Calculated properties

- α-Ga$_2$O$_3$, (10$\bar{1}$1) face, 4.2 Å thick film: GGA-PBE E$_{surf}$ 1.15 J/m2
- ScGa in Pm$\bar{3}$m, cubic, (110) face, 4.7 Å thick film: PET-MAD-S 1.6 (machine-learned potential) E$_{surf}$ 1.21 J/m2
- BeHgZnTe$_3$ in Cm, monoclinic, (010) face, 6.4 Å thick film: PBE+D3(BJ) (remark: doubtful: it includes the strain energy of another functional's geometry) E$_{surf}$ 0.51 J/m2
- ScCd$_3$ in P6$_3$/mmc, hexagonal, (0001) face, 9.6 Å thick film: WC (remark: doubtful: it includes the strain energy of another functional's geometry) E$_{surf}$ 1.06 J/m2